First-principles data

Formula  Space group  Case  Functional  Remark  Result
AuAl2  Fm-3m  S migration by the interstitial mechanism, at rest S takes a site of Au and pushes that atom out  r²SCAN + harmonic transition-state theory  not checked against measurements; the lowest interstitial has a host atom off its site, which may take a high barrier to reach; in the undisturbed crystal it would dissolve less, bind to vacancies more strongly and perhaps move faster; most of the impurity would be trapped at vacancies, so a measured diffusivity would be lower  log₁₀[D(100 °C)/(m² s⁻¹)] -16.9; log₁₀[D(400 °C)/(m² s⁻¹)] -12.0; log₁₀[D(800 °C)/(m² s⁻¹)] -9.7; apparent activation energy of the diffusion coefficient at 400 °C 0.82 eV; base-10 logarithm of the Arrhenius prefactor for diffusion in m²/s at 400 °C -5.8
Al₃Nb  I4/mmm  P interstitial migration, fast-diffusion direction, parallel to the (001) plane  r²SCAN + harmonic transition-state theory  not checked against measurements; most of the impurity would be trapped at vacancies, so a measured diffusivity would be lower  log₁₀[D(100 °C)/(m² s⁻¹)] -16.0; log₁₀[D(400 °C)/(m² s⁻¹)] -11.8; log₁₀[D(800 °C)/(m² s⁻¹)] -9.8; apparent activation energy of the diffusion coefficient at 400 °C 0.72 eV; base-10 logarithm of the Arrhenius prefactor for diffusion in m²/s at 400 °C -6.4
W₂C  P3̄1m  Cl interstitial migration, slowest direction, parallel to [001]  r²SCAN + harmonic transition-state theory  not checked against measurements; the barrier for three-dimensional diffusion is at rougher settings; most of the impurity would be trapped at vacancies, so a measured diffusivity would be lower; reaching this path from the most stable site may cost more  log₁₀[D(100 °C)/(m² s⁻¹)] -35.0; log₁₀[D(400 °C)/(m² s⁻¹)] -21.8; log₁₀[D(800 °C)/(m² s⁻¹)] -15.7; apparent activation energy of the diffusion coefficient at 400 °C 2.19 eV; base-10 logarithm of the Arrhenius prefactor for diffusion in m²/s at 400 °C -5.4
an extra C atom in amorphous WN  -  mean over cells, no tunneling  PBEsol + harmonic transition-state theory on rescaled r²SCAN geometries and vibrations  not checked against measurements; a most stable site has a host atom moved to another place, and a lower one may have been missed; a lower path may have been missed; a cell of the glass isn't fully settled; the settled glass's own saddles weren't calculated, which makes the barrier unsure; an unconverged hop may be higher; for H in metallic glasses such barriers are mostly above the measured ones; a learned potential made the glass; may be off by several orders of magnitude  common logarithm of the diffusion coefficient D (m² s⁻¹) at 25 °C -61.3; common logarithm of the diffusion coefficient D (m² s⁻¹) at 100 °C -50.3; common logarithm of the diffusion coefficient D (m² s⁻¹) at 400 °C -30.8
Ta4N5  I4/m  H migration by the interstitial mechanism, no tunneling, in the slowest direction, nearly isotropic  r²SCAN+rVV10 + harmonic transition-state theory on rescaled r²SCAN geometries and vibrations  not checked against measurements  log₁₀[D(100 °C)/(m² s⁻¹)] -32.9; log₁₀[D(400 °C)/(m² s⁻¹)] -20.8; log₁₀[D(800 °C)/(m² s⁻¹)] -15.1; apparent activation energy of the diffusion coefficient at 400 °C 2.02 eV; base-10 logarithm of the Arrhenius prefactor for diffusion in m²/s at 400 °C -5.7
single C atom inserted into amorphous Ti₃₅Si₂₂N₄₃  -  ensemble average over cells, tunneling effects ignored  RPBE + harmonic transition-state theory on rescaled r²SCAN geometries and vibrations  not checked against measurements; a most stable site has a host atom moved to another place, and a lower one may have been missed; a site's energy may be too low, if the glass itself settled; a cell of the glass isn't fully settled; the settled glass's own saddles weren't calculated, which makes the barrier unsure; for H in metallic glasses such barriers are mostly above the measured ones; a learned potential made the glass; may be off by several orders of magnitude  common logarithm of the diffusion coefficient D (m² s⁻¹) at 25 °C -48.0; common logarithm of the diffusion coefficient D (m² s⁻¹) at 100 °C -39.7; common logarithm of the diffusion coefficient D (m² s⁻¹) at 400 °C -24.9
Ti5Si3  P63/mcm  He migration by the interstitial mechanism, in the slowest direction, within the (001) plane  r²SCAN + harmonic transition-state theory  not checked against measurements  log₁₀[D(100 °C)/(m² s⁻¹)] -38.6; log₁₀[D(400 °C)/(m² s⁻¹)] -23.7; log₁₀[D(800 °C)/(m² s⁻¹)] -16.8; apparent activation energy of the diffusion coefficient at 400 °C 2.47 eV; base-10 logarithm of the Arrhenius prefactor for diffusion in m²/s at 400 °C -5.2
NbSi₂  P6₂22  C interstitial migration, slowest direction, parallel to [001]  RPBE + harmonic transition-state theory on rescaled r²SCAN geometries and vibrations  not checked against measurements  log₁₀[D(100 °C)/(m² s⁻¹)] -19.8; log₁₀[D(400 °C)/(m² s⁻¹)] -13.9; log₁₀[D(800 °C)/(m² s⁻¹)] -11.1; apparent activation energy of the diffusion coefficient at 400 °C 1.00 eV; base-10 logarithm of the Arrhenius prefactor for diffusion in m²/s at 400 °C -6.4
WSi₂  I4/mmm  N interstitial migration, fast-diffusion direction, parallel to the (001) plane  r²SCAN + harmonic transition-state theory  not checked against measurements  log₁₀[D(100 °C)/(m² s⁻¹)] -18.8; log₁₀[D(400 °C)/(m² s⁻¹)] -13.3; log₁₀[D(800 °C)/(m² s⁻¹)] -10.8; apparent activation energy of the diffusion coefficient at 400 °C 0.90 eV; base-10 logarithm of the Arrhenius prefactor for diffusion in m²/s at 400 °C -6.5
single Cl atom inserted into amorphous Ta₅₀Si₂₀N₃₀  -  ensemble average over cells, tunneling effects ignored  PBEsol + harmonic transition-state theory on rescaled r²SCAN geometries and vibrations  not checked against measurements; a site's energy may be too low, if the glass itself settled; a most stable site has a host atom moved to another place, and a lower one may have been missed; mostly host atoms move at a saddle, so the prefactor is poor; a lower path may have been missed; the glass itself settled at a site, which makes this unsure; the chain of hops may not join up in DFT; for H in metallic glasses such barriers are mostly above the measured ones; a learned potential made the glass; may be off by several orders of magnitude  common logarithm of the diffusion coefficient D (m² s⁻¹) at 25 °C -73.8; common logarithm of the diffusion coefficient D (m² s⁻¹) at 100 °C -60.4; common logarithm of the diffusion coefficient D (m² s⁻¹) at 400 °C -36.5
single N atom inserted into amorphous Ir₄₅Ta₅₅  -  ensemble average over cells, tunneling effects ignored  PBEsol + harmonic transition-state theory on rescaled r²SCAN geometries and vibrations  not checked against measurements; for H in metallic glasses such barriers are mostly above the measured ones; a learned potential made the glass; may be off by several orders of magnitude  common logarithm of the diffusion coefficient D (m² s⁻¹) at 25 °C -55.5; common logarithm of the diffusion coefficient D (m² s⁻¹) at 100 °C -45.7; common logarithm of the diffusion coefficient D (m² s⁻¹) at 400 °C -28.2
HfN  Fm3̄m  Ar interstitial migration, in its equilibrium configuration Ar kicks out a host N atom and occupies its site  PBEsol + harmonic transition-state theory on rescaled r²SCAN geometries and vibrations  not checked against measurements; the small cell strains the interstitial, raising its energy; the small cell strains the saddle, raising its energy; one saddle of the network is mostly a move of host atoms, with an assumed prefactor; most of the impurity would be trapped at vacancies, so a measured diffusivity would be lower  log₁₀[D(100 °C)/(m² s⁻¹)] -30.6; log₁₀[D(400 °C)/(m² s⁻¹)] -20.1; log₁₀[D(800 °C)/(m² s⁻¹)] -15.2; apparent activation energy of the diffusion coefficient at 400 °C 1.74 eV; base-10 logarithm of the Arrhenius prefactor for diffusion in m²/s at 400 °C -7.1
AlTi₂C  P6₃/mmc  P interstitial migration, slowest direction, parallel to [001]  r²SCAN + harmonic transition-state theory  not checked against measurements; most of the impurity would be trapped at vacancies, so a measured diffusivity would be lower  log₁₀[D(100 °C)/(m² s⁻¹)] -82.2; log₁₀[D(400 °C)/(m² s⁻¹)] -48.2; log₁₀[D(800 °C)/(m² s⁻¹)] -32.4; apparent activation energy of the diffusion coefficient at 400 °C 5.66 eV; base-10 logarithm of the Arrhenius prefactor for diffusion in m²/s at 400 °C -5.8
an extra Ar atom in amorphous WN  -  mean over cells, no tunneling  RPBE + harmonic transition-state theory on rescaled r²SCAN geometries and vibrations  not checked against measurements; a most stable site has a host atom moved to another place, and a lower one may have been missed; leaves out a cell with no converged saddle; for H in metallic glasses such barriers are mostly above the measured ones; a learned potential made the glass; may be off by several orders of magnitude  common logarithm of the diffusion coefficient D (m² s⁻¹) at 25 °C -82.2; common logarithm of the diffusion coefficient D (m² s⁻¹) at 100 °C -67.1; common logarithm of the diffusion coefficient D (m² s⁻¹) at 400 °C -40.3
TaN  P6̄m2  Br interstitial migration, Br on the N site with that atom kicked out in the ground state, along the fastest diffusion direction, [001]  r²SCAN+rVV10 + harmonic transition-state theory on rescaled r²SCAN geometries and vibrations  not checked against measurements; the small cell strains the interstitial, raising its energy; the small cell strains the saddle, raising its energy; a lower path may have been missed; most of the impurity would be trapped at vacancies, so a measured diffusivity would be lower; reaching this path from the most stable site may cost more  log₁₀[D(100 °C)/(m² s⁻¹)] -79.9; log₁₀[D(400 °C)/(m² s⁻¹)] -47.3; log₁₀[D(800 °C)/(m² s⁻¹)] -32.4; apparent activation energy of the diffusion coefficient at 400 °C 5.38 eV; base-10 logarithm of the Arrhenius prefactor for diffusion in m²/s at 400 °C -7.1
RuAl  Pm-3m  Br migration by the interstitial mechanism  r²SCAN + harmonic transition-state theory  not checked against measurements; the small cell strains the interstitial, raising its energy; the small cell strains the saddle, raising its energy; most of the impurity would be trapped at vacancies, so a measured diffusivity would be lower  log₁₀[D(100 °C)/(m² s⁻¹)] -17.2; log₁₀[D(400 °C)/(m² s⁻¹)] -12.3; log₁₀[D(800 °C)/(m² s⁻¹)] -10.1; apparent activation energy of the diffusion coefficient at 400 °C 0.80 eV; base-10 logarithm of the Arrhenius prefactor for diffusion in m²/s at 400 °C -6.3
AlTiN₂  I4₁/amd  Br interstitial migration, kick-out configuration with Br in place of N at the energy minimum, transport in the fastest direction, lying within the (001) plane  r²SCAN + harmonic transition-state theory  not checked against measurements; the small cell strains the interstitial, raising its energy; the small cell strains the saddle, raising its energy; one saddle of the network is mostly a move of host atoms, with an assumed prefactor; a lower path may have been missed; most of the impurity would be trapped at vacancies, so a measured diffusivity would be lower  log₁₀[D(100 °C)/(m² s⁻¹)] -62.8; log₁₀[D(400 °C)/(m² s⁻¹)] -38.2; log₁₀[D(800 °C)/(m² s⁻¹)] -26.8; apparent activation energy of the diffusion coefficient at 400 °C 4.09 eV; base-10 logarithm of the Arrhenius prefactor for diffusion in m²/s at 400 °C -7.6
single N atom inserted into amorphous W₄N  -  ensemble average over cells, tunneling effects ignored  r²SCAN + harmonic transition-state theory  not checked against measurements; the glass itself settled at a site, which makes this unsure; the glass itself settled at a saddle, which makes this unsure; exchange with the host's own atoms wasn't searched, and may be easier; for H in metallic glasses such barriers are mostly above the measured ones; a learned potential made the glass; may be off by several orders of magnitude  common logarithm of the diffusion coefficient D (m² s⁻¹) at 25 °C -43.0; common logarithm of the diffusion coefficient D (m² s⁻¹) at 100 °C -35.6; common logarithm of the diffusion coefficient D (m² s⁻¹) at 400 °C -22.6